Computed values

The (001) facet of Ga$_5$ZnTa$_2$ (space group P$\bar{4}$m2, No. 115) was studied in DFT (r2SCAN), where its surface energy equals 1.5 J/m2.